[SevenNet-l3i5 (machine-learned potential)] orthorhombic Hf2N4VZr (Pmmm, No. 47): formation energy from the elements = -1.55 eV/atom